{"formula": "a-InGaZnO4 (low density, 4.75 g/cc)", "case": "In atom (neighbours O at 2.05, 2.08, 2.09 and 2.13 Å; H at 2.33 Å; nearest metal Ga at 3.08 Å; 2.27 Å from the defect) at an O vacancy holding one H (charge 0; as H on metal; the missing O was bonded to 2 In and 1 Ga; nearest metals Ga at 1.8 Å, In at 2.3 Å, Zn at 2.9 Å, In at 3.0 Å and Ga at 3.1 Å)", "xc": "DFT (r2SCAN)", "remark": "not checked against measurements; a learned potential made the glass; this method's Ga and In couplings were 30 to 70% too small in two measured radicals; the isotropic part lacks core polarization; this form is never the stable one in HSE06", "isotropic ¹¹⁵In hyperfine coupling [MHz]": 88.8, "principal ¹¹⁵In hyperfine value (smallest in size) [MHz]": 87.1, "principal ¹¹⁵In hyperfine value (middle in size) [MHz]": 87.4, "principal ¹¹⁵In hyperfine value (largest in size) [MHz]": 92.0}